## Ga0.4375In0.5625As/AlAs heterojunction, pseudomorphic on In0.9375Al0.0625P(001)
HSE06 + spin-orbit coupling results
conduction-band edge of AlAs above that of Ga0.4375In0.5625As: 0.610 eV
valence-band edge of Ga0.4375In0.5625As above that of AlAs: 0.459 eV
calculated bandgap of Ga0.4375In0.5625As: 0.611 eV
calculated bandgap of AlAs: 1.68 eV